Compound, Symmetry, Case, Theory, Result
Cs2RbHf3Ge3SbO16, Cm, "gap: HSE06, wavelength: 589, thickness: 500", "r2SCAN with independent particles and HSE06's gap, at long wavelengths", index of refraction n(λ → ∞) at the independent-particle level 1.62; Δn(ω→0) in the IPA 0.009
NbAu4, I4/mmm, -, r²SCAN, "root-mean-square band velocity at EF 7.42 10⁵ m/s; ωp,a 6.61 eV; Drude plasma frequency for E ∥ b 6.61 eV; Drude plasma frequency for E ∥ c 5.03 eV"